Computed values

1. kesterite-type copper zinc silicon selenide: r2SCAN+rVV10 net magnetization 0.0 Bohr magnetons per atom
2. MgF2 (magnesium fluoride) (Pa-3): r²SCAN shear elastic modulus 63 GPa, tensile modulus 160 GPa; vs expt.: MgF2 (P42/mnm): shear modulus = 53.9 GPa; MgF2 (tetragonal, P42/mnm): Young's modulus = 138.5 GPa
3. Rb2CoPd2S4 (C2/m): HSE average volume per atom 25 Å3/atom
4. RbKS (Pnma): HSE theoretical minimum vertical gap between the valence and conduction bands 3.30 eV, theoretical E_gap with SO coupling 3.29 eV